DFT results

Q: What does ωB97M-V/SMD//B3LYP-D4 give for the second transition state in the aqueous cleavage of the Si-H bond of SiH(SiH3)2-H (a cluster model of silicon) by HF2⁻ with NH4⁺ (3 further explicit waters, etchant at 1 mol/L, its parts already together, associative path; at this point: Si-H breaks and H transfer)?
A: The Si-H Wiberg bond order (bond to the leaving group) is 0.35, the intrinsic atomic orbital charge on the central Si is 0.57 e and the intrinsic atomic orbital charge on the leaving H is -0.28 e.

Task: estimate the ωB97M-V/SMD//B3LYP-D4 result for the first intermediate in the aqueous cleavage of the Si-H bond of Si(OH)3-H by F⁻ (3 further explicit waters, etchant at 1 mol/L, associative path; at this point: adduct).
Answer: Si-H Wiberg bond order (bond to the leaving group) 0.81, intrinsic atomic orbital charge on the central Si 1.67 e, intrinsic atomic orbital charge on the leaving H -0.27 e and Si-F Wiberg bond order (new bond) 0.45

Q: What does ωB97M-V/SMD//B3LYP-D4 give for the first intermediate in the aqueous cleavage of the Si-H bond of SiH2(GeH3)-H (a cluster model of SiGe) by OH⁻ (3 further explicit waters, etchant at 1 mol/L, associative path; at this point: adduct)?
A: The Si-H Wiberg bond order (bond to the leaving group) is 0.90, the intrinsic atomic orbital charge on the central Si is 0.76 e, the intrinsic atomic orbital charge on the leaving H is -0.19 e and the Si-O Wiberg bond order (new bond) is 0.46.

Task: estimate the ωB97M-V/SMD//B3LYP-D4 result for the first transition state in the aqueous cleavage of the Si-H bond of Si(GeH3)2(SiH3)-H (a cluster model of SiGe) by OH⁻ (3 further explicit waters, etchant at 1 mol/L, associative path; at this point: Si-O forms).
Answer: Si-H Wiberg bond order (bond to the leaving group) 0.94, intrinsic atomic orbital charge on the central Si 0.24 e, intrinsic atomic orbital charge on the leaving H -0.12 e and Si-O Wiberg bond order (forming bond) 0.14

Q: What does ωB97M-V/SMD//B3LYP-D4 give for the intermediate in the aqueous oxidation of the Si-H bond of SiH(SiH3)2-H (a cluster model of silicon) by HO2⁻ (1 further explicit water, etchant at 1 mol/L, multistep oxidation; at this point: adduct)?
A: The Si-H Wiberg bond order (bond to the leaving group) is 0.90, the intrinsic atomic orbital charge on the central Si is 0.40 e, the intrinsic atomic orbital charge on the leaving H is -0.17 e and the Si-O Wiberg bond order (new bond) is 0.35.

Task: estimate the ωB97M-V/SMD//B3LYP-D4 result for the intermediate in the aqueous oxidation of the Si-H bond of SiH2(SiH3)-H (a cluster model of silicon) by peracetic acid (3 further explicit waters, etchant at 1 mol/L, multistep oxidation; at this point: adduct).
Answer: Si-H Wiberg bond order (bond to the leaving group) 0.89, intrinsic atomic orbital charge on the central Si 0.53 e, intrinsic atomic orbital charge on the leaving H -0.17 e and Si-O Wiberg bond order (new bond) 0.31

Task: estimate the ωB97M-V/SMD//B3LYP-D4 result for the first transition state in the aqueous cleavage of the Si-H bond of Si(SiH3)3-H (a cluster model of silicon) by F⁻ with NH4⁺ (3 further explicit waters, etchant at 1 mol/L, its parts already together, associative path; at this point: Si-F forms).
Answer: Si-H Wiberg bond order (bond to the leaving group) 0.93, intrinsic atomic orbital charge on the central Si 0.20 e, intrinsic atomic orbital charge on the leaving H -0.12 e and Si-F Wiberg bond order (forming bond) 0.14

Task: estimate the ωB97M-V/SMD//B3LYP-D4 result for the second transition state in the aqueous oxidation of the Si-H bond of Si(GeH3)F2-H (a cluster model of SiGe) by HO2⁻ (3 further explicit waters, etchant at 1 mol/L, multistep oxidation; at this point: H-O forms, Si-H breaks, O-O breaks and H transfer) (remark: probably too high, as this functional overestimates saddles with a long O-O bond).
Answer: Si-H Wiberg bond order (bond to the leaving group) 0.49, intrinsic atomic orbital charge on the central Si 1.47 e and intrinsic atomic orbital charge on the leaving H -0.15 e

Task: estimate the ωB97M-V/SMD//B3LYP-D4 result for the second transition state in the aqueous oxidation of the Si-H bond of SiF3-H by H2O2 (3 further explicit waters, etchant at 1 mol/L, multistep oxidation; at this point: H-O forms, Si-H breaks, O-O breaks and H transfer).
Answer: Si-H Wiberg bond order (bond to the leaving group) 0.56, intrinsic atomic orbital charge on the central Si 1.87 e and intrinsic atomic orbital charge on the leaving H -0.17 e

Q: What does ωB97M-V/SMD//B3LYP-D4 give for the intermediate in the aqueous oxidation of the Si-H bond of Si(OH)3-H by HO2⁻ (3 further explicit waters, etchant at 1 mol/L, multistep oxidation; at this point: adduct)?
A: The Si-H Wiberg bond order (bond to the leaving group) is 0.78, the intrinsic atomic orbital charge on the central Si is 1.62 e and the intrinsic atomic orbital charge on the leaving H is -0.26 e.

Task: estimate the ωB97M-V/SMD//B3LYP-D4 result for the intermediate in the aqueous cleavage of the Si-H bond of Si(GeH3)2F-H (a cluster model of SiGe) by OH⁻ (3 further explicit waters, etchant at 1 mol/L, associative path; at this point: adduct).
Answer: Si-H Wiberg bond order (bond to the leaving group) 0.86, intrinsic atomic orbital charge on the central Si 1.00 e, intrinsic atomic orbital charge on the leaving H -0.20 e and Si-O Wiberg bond order (new bond) 0.67

Task: estimate the ωB97M-V/SMD//B3LYP-D4 result for the second intermediate in the aqueous oxidation of the Si-H bond of Si(SiH3)(OH)2-H (a cluster model of silicon) by peracetic acid (3 further explicit waters, etchant at 1 mol/L, multistep oxidation; at this point: adduct).
Answer: Si-H Wiberg bond order (bond to the leaving group) 0.86, intrinsic atomic orbital charge on the central Si 1.20 e and intrinsic atomic orbital charge on the leaving H -0.21 e

Q: What does ωB97M-V/SMD//B3LYP-D4 give for the third transition state in the aqueous oxidation of the Si-H bond of SiH2F-H by H2O2 (3 further explicit waters, etchant at 1 mol/L, multistep oxidation; at this point: Si-O forms, H-O forms, Si-H breaks and O-O breaks)?
A: The Si-H Wiberg bond order (bond to the leaving group) is 0.63, the intrinsic atomic orbital charge on the central Si is 1.20 e, the intrinsic atomic orbital charge on the leaving H is -0.13 e and the Si-O Wiberg bond order (forming bond) is 0.06.

Task: estimate the ωB97M-V/SMD//B3LYP-D4 result for the second transition state in the aqueous cleavage of the Si-H bond of Si(SiH3)3-H (a cluster model of silicon) by OH⁻ (3 further explicit waters, etchant at 1 mol/L, associative path; at this point: Si-H breaks and H transfer).
Answer: Si-H Wiberg bond order (bond to the leaving group) 0.14, intrinsic atomic orbital charge on the central Si 0.47 e and intrinsic atomic orbital charge on the leaving H -0.28 e

Q: What does ωB97M-V/SMD//B3LYP-D4 give for the second transition state in the aqueous oxidation of the Si-H bond of SiH(SiH3)2-H (a cluster model of silicon) by HO2⁻ (3 further explicit waters, etchant at 1 mol/L, multistep oxidation; at this point: H-O forms, Si-H breaks, O-O breaks and H transfer) (remark: probably too high, as this functional overestimates saddles with a long O-O bond)?
A: The Si-H Wiberg bond order (bond to the leaving group) is 0.50, the intrinsic atomic orbital charge on the central Si is 0.51 e and the intrinsic atomic orbital charge on the leaving H is -0.17 e.

Q: What does ωB97M-V/SMD//B3LYP-D4 give for the intermediate in the aqueous cleavage of the Si-H bond of SiH(SiH3)2-H (a cluster model of silicon) by water (helped by F⁻) (3 further explicit waters, etchant at 1 mol/L, associative path; at this point: adduct)?
A: The Si-H Wiberg bond order (bond to the leaving group) is 0.72, the intrinsic atomic orbital charge on the central Si is 0.40 e, the intrinsic atomic orbital charge on the leaving H is -0.29 e and the Si-O Wiberg bond order (new bond) is 0.35.

Q: What does ωB97M-V/SMD//B3LYP-D4 give for the first transition state in the aqueous cleavage of the Si-H bond of Si(BH3⁻)(SiH3)(OH)-H (a cluster model of silicon with boron) by F⁻ (3 further explicit waters, etchant at 1 mol/L, associative path; at this point: Si-F forms) (remark: continuum solvation is poor at so high a charge)?
A: The Si-H Wiberg bond order (bond to the leaving group) is 0.73, the intrinsic atomic orbital charge on the central Si is 0.89 e, the intrinsic atomic orbital charge on the leaving H is -0.31 e and the Si-F Wiberg bond order (forming bond) is 0.20.

Q: What does ωB97M-V/SMD//B3LYP-D4 give for the second transition state in the aqueous cleavage of the Si-H bond of SiF3-H by HF (3 further explicit waters, etchant at 1 mol/L, associative path; at this point: Si-O forms)?
A: The Si-H Wiberg bond order (bond to the leaving group) is 0.82, the intrinsic atomic orbital charge on the central Si is 1.79 e, the intrinsic atomic orbital charge on the leaving H is -0.25 e and the Si-O Wiberg bond order (forming bond) is 0.07.

Task: estimate the ωB97M-V/SMD//B3LYP-D4 result for the first transition state in the aqueous cleavage of the Si-H bond of Si(SiH3)3-H (a cluster model of silicon) by water (helped by NH3) (3 further explicit waters, etchant at 1 mol/L, associative path; at this point: Si-O forms and H transfer).
Answer: Si-H Wiberg bond order (bond to the leaving group) 0.91, intrinsic atomic orbital charge on the central Si 0.23 e, intrinsic atomic orbital charge on the leaving H -0.14 e and Si-O Wiberg bond order (forming bond) 0.23

Q: What does ωB97M-V/SMD//B3LYP-D4 give for the intermediate in the aqueous cleavage of the Si-H bond of Si-H on the dimer of a nine-atom cage cut from Si(100) and capped with H (a cluster model of silicon) by HF2⁻ (3 further explicit waters, etchant at 1 mol/L, associative path; at this point: adduct)?
A: The Si-H Wiberg bond order (bond to the leaving group) is 0.89, the intrinsic atomic orbital charge on the central Si is 0.37 e, the intrinsic atomic orbital charge on the leaving H is -0.15 e and the Si-F Wiberg bond order (new bond) is 0.26.

Task: estimate the ωB97M-V/SMD//B3LYP-D4 result for the first transition state in the aqueous oxidation of the Si-H bond of Si(SiH3)3-H (a cluster model of silicon) by ClO⁻ (3 further explicit waters, etchant at 1 mol/L, multistep oxidation; at this point: Si-O forms).
Answer: Si-H Wiberg bond order (bond to the leaving group) 0.84, intrinsic atomic orbital charge on the central Si 0.09 e, intrinsic atomic orbital charge on the leaving H -0.20 e and Si-O Wiberg bond order (forming bond) 0.13

Q: What does ωB97M-V/SMD//B3LYP-D4 give for the second transition state in the aqueous cleavage of the Si-H bond of Si(AsH2)(SiH3)(OH)-H (a cluster model of silicon with arsenic) by HF (3 further explicit waters, etchant at 1 mol/L, associative path; at this point: Si-H breaks and H transfer)?
A: The Si-H Wiberg bond order (bond to the leaving group) is 0.36, the intrinsic atomic orbital charge on the central Si is 1.10 e and the intrinsic atomic orbital charge on the leaving H is -0.28 e.

Task: estimate the ωB97M-V/SMD//B3LYP-D4 result for the intermediate in the aqueous cleavage of the Si-H bond of Si(GeH3)(SiH3)2-H (a cluster model of SiGe) by F⁻ (3 further explicit waters, etchant at 1 mol/L, associative path; at this point: adduct).
Answer: Si-H Wiberg bond order (bond to the leaving group) 0.91, intrinsic atomic orbital charge on the central Si 0.38 e, intrinsic atomic orbital charge on the leaving H -0.14 e and Si-F Wiberg bond order (new bond) 0.27

Task: estimate the ωB97M-V/SMD//B3LYP-D4 result for the second transition state in the aqueous cleavage of the Si-H bond of Si(SiH3)(OH)2-H (a cluster model of silicon) by F⁻ (3 further explicit waters, etchant at 1 mol/L, associative path; at this point: Si-H breaks).
Answer: Si-H Wiberg bond order (bond to the leaving group) 0.12, intrinsic atomic orbital charge on the central Si 1.54 e and intrinsic atomic orbital charge on the leaving H -0.48 e